At the transition-state theory on HSE06-D3(BJ)//r²SCAN+rVV10 level, tricarbonyl(trimethylenemethane)ruthenium adsorbed on a full inhibitor layer of (dimethylamino)trimethylsilane (bound by SiMe3(NMe2) + H* → SiC3H9* + C2H7N; 2.8 per nm²), less one molecule per cell, on non-crystalline SiO<sub>2</sub> with 4.1 surface OH groups per square nanometer (1.45 nm² supercell) (remark: not checked against measurements; one patch of a glass that a learned potential made; the slab has a lower form; with estimated vibrations) shows a k<sub>B</sub> T² d ln k<sub>des</sub>/dT for molecular desorption at 250 °C of 0.53 eV, a log10 k<sub>des</sub> (k<sub>des</sub> in s⁻¹) for desorption of the intact molecule at 150 °C of 11.2 and a log10 k<sub>des</sub> (k<sub>des</sub> in s⁻¹) for desorption of the intact molecule at 250 °C of 12.4.